DFT results

O vacancy in the vicinity of the a-Al<sub>2</sub>O<sub>3</sub>/a-ZrO<sub>2</sub> interface, 3.1 Å into a-ZrO<sub>2</sub> from interface 2, 2 Zr neighbors, E<sub>F</sub> = E<sub>VBM</sub>(a-ZrO<sub>2</sub>), O<sub>2</sub> molecule reference / HISS (remark: one site in one model; a lower structure may be missing; not checked against measurements) / defect formation energy in charge state +2: -2.62 eV
rhombohedral LAO (R-3c), H interstitial, Δμ<sub>i</sub> = 0 for all elements, relative to the elemental phases / r²SCAN with HSE06 band edges (remark: a lower state may be missing; not checked against measurements) / formation energy (E<sub>F</sub> = E<sub>g</sub>/2): 1.09 eV / most stable charge state with the Fermi level at midgap: 1 e
InGaZnO<sub>4</sub> (IGZO) (P2/m), pair made of the O self-interstitial and a Si-on-Ga substitution, Ga and Zn ordered in rows, charge -1, C1 symmetry, atom: the defect's O, with 1 Si, 1 Ga and 1 Zn as neighbours / r²SCAN / single-atom spring constant k<sub>max</sub> along the stiffest direction with all other atoms clamped: 40.0 eV/Å² / intermediate principal value of the onsite force-constant tensor Φ<sub>ii</sub> (all other atoms clamped): 18.3 eV/Å² / smallest eigenvalue of the on-site force-constant matrix with all other atoms held fixed: 6.15 eV/Å²
Pbcn ZrO<sub>2</sub> (101) slab in vacuum (8 cation layers), indexing cell 5.0 Å × 5.6 Å × 5.2 Å, H<sub>2</sub>O uptake of 3 per 41 Å² per side / LDA on r²SCAN+rVV10 geometries (remark: the same calculation in r2SCAN+rVV10 missed its lab check; the Pbcn crystal isn't quite a minimum; rough, as the bare film leaves this phase) / integral adsorption energy per H<sub>2</sub>O, starting from the uncovered film (negative for exothermic uptake): -1.372 eV
beta-Si3N4 (P63/m), Se on N's site, on the N site with 3 Si neighbours at a mean 1.74 Å, net spin 0 μB at charge -1 and 1 μB at charge -2, in a metastable form at charge -1 / HISS (remark: it has rearranged away from the named sites; one charge is never the lowest (negative U); such values missed their lab check) / Franck–Condon shift d<sub>FC</sub> in charge state -1, from the geometry of charge state -2: 1.17 eV / HR factor, q = -1, starting at the q = -2 geometry: 45 / effective phonon energy ħΩ in charge state -1, along the -1/-2 configuration coordinate: 22 meV / Franck–Condon shift d<sub>FC</sub> in charge state -2, from the geometry of charge state -1: 1.28 eV / HR factor, q = -2, starting at the q = -1 geometry: 46 / effective phonon energy ħΩ in charge state -2, along the -1/-2 configuration coordinate: 24 meV
pristine Mo(110), C atom (bonded to H, 2 C and Mo; one of 6 alike) of intact adsorbed Mo(C6H6)2, areal coverage of 0.89 per square nanometer / PBEsol ΔSCF on r²SCAN+rVV10 geometries (remark: not checked against measurements; partly dissociated, with a bond stretched by over 18%; at best metastable, as a reacted form is lower) / core-level C 1s binding-energy shift (relative to C bonded to H, 2 C and Mo in gaseous Mo(C6H6)2, after adding the adsorbate-free surface's work function): -0.64 eV
ferroelectric orthorhombic (Pca2_1) Hf<sub>0.25</sub>Zr<sub>0.75</sub>O<sub>2</sub> with 6.25% uncompensated oxygen vacancies (per O site), zero external stress, one Zr<sub>24</sub>Hf<sub>8</sub>O<sub>60</sub> SQS supercell, one domain, index 1 for the long axis and 3 for the polar axis, pointing along P relative to fluorite / GGA-PBEsol (remark: not checked against measurements) / d33: -5.5 pm/V / d31: -0.8 pm/V / d32: -2.6 pm/V / d15: -2.5 pm/V / d24: 8.5 pm/V / film piezoelectric modulus d33,f under substrate clamping, along c: -6.73 pm/V
the gas-phase dissociative electron attachment e⁻ + HfCl(OEt) → HfCl + OEt⁻ / B2GP-PLYP-D3(BJ)//ωB97X-D3(BJ) (remark: not checked against measurements; the spin-orbit correction may lower a closed shell slightly too much; spin-contaminated) / thermodynamic energy threshold E<sub>thr</sub> at 0 K: 3.92 eV
reaction 1/2 [Cu(iPr-amd)]2(g) + 3 AlH3(N(CH3)3)(g) → CuAl2(s) + AlH2(iPr-amd)(g) + 3 N(CH3)3(g) + 7/2 H2(g), iPr-amd: N,N'-diisopropylacetamidinate / rev-vdW-DF2 (remark: this method missed its lab check, putting depositions too far uphill) / reaction energy (electronic): -1.60 eV / reaction free energy ΔG(T = 200 °C, p<sub>i</sub> = 1 bar for each gas): -4.26 eV / reaction free energy ΔG(T = 300 °C, p<sub>i</sub> = 1 bar for each gas): -4.77 eV / reaction free energy ΔG(T = 400 °C, p<sub>i</sub> = 1 bar for each gas): -5.29 eV
monoclinic HfO2 (P21/c), C on O's site next to Si on Hf's site, charge +3, spin 1/2, on the O site with 3 Hf at a mean 2.08 Å, about C1 symmetry, nucleus: Si with 4 O at 1.71 to 1.83 Å and 1 C at 1.84 Å, part of the defect, 1.84 Å from the atom with the most spin / HSE (remark: the isotropic part lacks core polarization) / isotropic part of the ²⁹Si hyperfine tensor: -58.0 MHz / A<sub>dip</sub>(²⁹Si) (A∥ = A<sub>iso</sub> + 2A_dip): -5.87 MHz
Si (silicon), pair made of the C interstitial and the C interstitial, charge -1, spin 1/2, about Cs symmetry, nucleus: Si with 4 Si at 2.32 to 2.36 Å, 3.14 Å from the atom with the most spin, mean of 2 alike / HSE (remark: the isotropic part lacks core polarization) / isotropic part of the ²⁹Si hyperfine tensor: -39.0 MHz / A<sub>dip</sub>(²⁹Si) (A∥ = A<sub>iso</sub> + 2A_dip): -4.37 MHz
hexagonal lanthana, H interstitial, in the energetically most favorable arrangement on its migration route / r²SCAN (remark: a rival form or path lies close; not checked against measurements) / minimum eigenvalue of the elastic dipole tensor P(q = +1), electron chemical potential at the VBM (positive for a defect that expands the host): 1.7 eV / elastic dipole tensor, middle principal component, q = +1, E<sub>F</sub> at VBM, positive if the defect expands the lattice: 4.5 eV / largest principal value of the elastic dipole tensor in charge state +1 with the Fermi level at the VBM (positive for lattice expansion): 7.7 eV
hydrogen interstitial (H_i) in amorphous In-Ga oxide with In:Ga = 1:1, mean of the values at the individual sites / HSE06 (relaxed in HSE06) (remark: a learned potential made the glass; not checked against measurements; the RPA puts such levels lower in energy) / +1/-1 charge-state transition level measured downward from the CBM (non-hydride configurations excluded at -1): -0.92 eV
gaseous InH2(PH3), name: dihydrido(phosphine)indium / ωB97M-V//ωB97X-D3(BJ) (remark: not checked against measurements) / vertical ionisation energy (VIE): 6.65 eV / adiabatic ionization potential: 5.81 eV / EA_v: 0.64 eV / EA_ad: 1.22 eV / VDE (anion): 1.71 eV
Sc(CH<sub>3</sub>)Cl<sub>2</sub> adsorbed on the Al/Sc termination of Al<sub>3</sub>Sc(111) / rev-vdW-DF2 / Bader net charge Q<sub>ads</sub>: -0.55 e / adsorption-induced work function change at a coverage of one adsorbate per 1.16 nm²: 0.07 eV / ω<sub>max</sub> of the adsorbate (harmonic): 2904 cm-1
clean GaN(0001)-(2×2) surface with Ga adatoms, reaction N2H4(g) → N2H3* + H* (dissociative adsorption; N2H3 goes to the Ga rest atom and H to the Ga adatom) at an adatom and the nearest rest atom (bare Ga and bare Ga), A = 1.05 nm² per surface cell / transition-state theory on r²SCAN+rVV10 (remark: this method missed its lab check on barriers) / common logarithm of the rate constant in s⁻¹ for the adsorbed reactant to cross the barrier at 700 °C: 8.5 / common logarithm of the rate constant in s⁻¹ for the adsorbed reactant to cross the barrier at 900 °C: 9.4 / common logarithm of the rate constant in s⁻¹ for the adsorbed reactant to cross the barrier at 1100 °C: 10.0
gaseous AsH2(OMe) / PBE0-D3(BJ) / As-H bond distance, center to ligand: 1.535 Å / As-O bond distance, center to ligand: 1.784 Å / intrinsic atomic orbital charge on the central As: 0.51 e / Bader partial charge on the As centre: 1.18 e
O/TiN(111) (1 ML in bulk-continuation N sites, 1/3 of the O present as OH), N atom (bonded to 3 Ti of the surface) of adsorbed atomic N, areal coverage of 1.08 per square nanometer / RPBE ΔSCF on r²SCAN+rVV10 geometries (remark: its lab check passed, but had no case like this; an idealized termination; a bond of the surface opens) / N 1s core-level binding energy (CLBE, Fermi-level reference, aligned to one measured peak): 395.97 eV / N 1s relative binding energy (substrate line set to zero): -1.25 eV
gaseous SeH(OEt)⁺, doublet, cation of: ethoxohydridoselenium / ωB97X-D3(BJ) (remark: the ion is at best metastable) / distance from central Se to ligand H: 1.476 Å / interatomic distance d(Se-O): 1.707 Å / angle H-Se-O: 92 degrees
otherwise hydrogen-covered silicon (001)-(2×1) surface with SB steps in the rebonded configuration, reaction Si2H6(g) → Si2H5* + H* (dissociative adsorption; Si2H5 goes to the Ge atom and H to the Si atom) at two neighbouring rebonded atoms at a step's foot (bare Si and bare Ge), A = 4.73 nm² per surface cell / r²SCAN+rVV10 (remark: this method missed its lab check on barriers) / activation energy from the adsorbed state: 0.08 eV / transition state energy with respect to the isolated reactants: -0.44 eV / reverse activation energy: 2.00 eV / overall energy barrier (largest rise from any state to a later one): 0.08 eV
gaseous BeCl2, name: beryllium dichloride / ωB97X-D3(BJ) / energy of zero-point vibrations: 0.125 eV
aqueous species Ge(C<sub>6</sub>H<sub>4</sub>O<sub>7</sub>)(OH)<sub>2</sub>(H<sub>2</sub>O)²⁻, octahedral, singlet, ligand bound by 1 alcohol O and 2 carboxyl O; ligand, in any protonation state: citrate / B3LYP-D4/C-PCM with no outer waters / bond length from Ge to the ligand's alcohol O: 1.842 Å / distance from the Ge center to the coordinated carboxyl oxygen: 1.968 Å / shortest Ge–OH bond length: 1.819 Å / maximum Ge–O bond length to a hydroxide ligand: 1.829 Å / Ge–O(water) bond distance: 2.143 Å
gaseous ZnEt2(OMe2), name: (dimethyl ether)diethylzinc / ωB97M-V without VV10//ωB97X-D3(BJ) (remark: not checked against measurements) / mean static electronic polarizability volume α′: 16.4 Å3
pristine Cu(111), Si atom (bonded to 4 H, and to 2 Cu of the surface) of intact adsorbed SiH4, areal coverage of 1.14 per square nanometer / RPBE ΔSCF on r²SCAN+rVV10 geometries (remark: its lab check passed, but had no case like this) / Si 2p3/2 core-level binding energy (CLBE, Fermi-level reference, aligned to one measured peak): 100.13 eV